Q: What does LAK on r²SCAN geometries give for an O atom (bonded to 1 In, 1 Ga and 1 Zn; 2.13 Å from the defect) at interstitial H (charge +1; as a hydroxyl; nearest metals Ga at 2.4 Å, Ga at 2.6 Å, Zn at 2.6 Å, Zn at 2.9 Å and Ga at 3.0 Å) in reduced-density amorphous InGaZnO4 (ρ = 5.53 g cm⁻³) (remark: such values missed their lab check; a learned potential made the glass; the sign means little, as η is near 1)?
A: The C_Q(¹⁷O) is -1.87 MHz.

Q: What does r²SCAN give for an O atom (neighbours Zn at 1.90 Å (which has 4 O), Zn at 1.91 Å (4 O), In at 2.00 Å (4 O); 3.73 Å from the defect) at an O vacancy (charge +2; the missing O was bonded to 1 Ga and 2 Zn; nearest metals Ga at 1.8 Å, Zn at 2.6 Å, Zn at 3.0 Å, Zn at 3.3 Å and Zn at 3.5 Å) in amorphous In-Ga-Zn oxide (In:Ga:Zn = 1:3:6) (remark: such values missed their lab check; a learned potential made the glass; includes a lasting rearrangement of the glass)?
A: The C_Q(¹⁷O) is 5.57 MHz and the quadrupole asymmetry parameter η is 0.46.

Task: estimate the LAK on r²SCAN geometries result for an O atom (bonded to 2 In and 2 Zn; 2.87 Å from the defect) at interstitial H (charge -1; as H on metal; nearest metals In at 1.8 Å, Zn at 2.2 Å, Zn at 2.5 Å, Zn at 3.2 Å and In at 3.3 Å) in non-crystalline In–Ga–Zn oxide with [In]:[Ga]:[Zn] = 5:1:6 (remark: such values missed their lab check; a learned potential made the glass; usually not the lowest form at this charge; the sign means little, as η is near 1).
Answer: C_Q(¹⁷O) 2.89 MHz

Task: estimate the r²SCAN result for an O atom (bonded to 3 In and 1 Ga; 3.68 Å from the defect) at an O vacancy (charge 0; the missing O was bonded to 1 In and 2 Ga; nearest metals Ga at 1.4 Å, In at 1.9 Å, Ga at 2.0 Å, In at 3.5 Å and In at 3.6 Å) in amorphous In-Ga-Zn oxide (In:Ga:Zn = 4:1:1) (remark: such values missed their lab check; a learned potential made the glass).
Answer: C_Q(¹⁷O) -1.54 MHz and quadrupole asymmetry parameter η 0.37